Computed values

According to DFT-r2SCAN, an additional atom of ruthenium in niobium diboride in P6/mmm (having taken the site of one B, which it pushed off) has a μ(Ru) of 0 μ_B, a relaxation volume of 23.5 Å^3 and a closest Ru-B contact of 1.99 Å.
At the RPBE on r2SCAN geometries level, Ru migration by the vacancy mechanism in Ni2Al3 in P-3m1 (on Al's site, paired with a vacancy of Al) shows a Ru magnetic moment at the saddle point of 0 μ_B.